Computed values

Q: What does r2SCAN give for P replacing Si at the coincidence heterointerface of CoSi(001) in the B20 structure and the Ti-terminated (111) face of TiN (ground-state solute site, one solute per 1.15 nm² of interface, lattice-matched at 6:15 surface cells with a 0° twist, TiN strained by 1.5% and -2.4%) (remark: an idealized interface, with no sites tried inside the TiN; the host has moments that may be an artifact; the interface was relaxed in a higher electronic state)?
A: The shortest P-Co distance from the solute is 2.20 Å, the shortest P-Ti distance from the solute is 2.31 Å, the shortest P-Si distance from the solute is 2.53 Å, the Bader charge of the P solute is -0.69 e and the Voronoi volume of the P solute is 11.3 Å³.

Task: estimate the r2SCAN result for P substituting for Co at the coincidence interface of B20 CoSi(001) with O-terminated α-quartz SiO2(0001) (most stable site, one solute atom per 1.54 nm², matched at 8:7 surface cells, rotated by 0°, SiO2 strained by 2.9% and 1.8%) (remark: an idealized interface, with no sites tried inside the SiO2; the partner has distorted; the host has moments that may be an artifact; the interface was relaxed in a higher electronic state).
Answer: shortest P-Co distance from the solute 2.13 Å, shortest P-Si distance from the solute 2.20 Å, Bader charge of the P solute -0.83 e and Voronoi volume of the P solute 14.4 Å³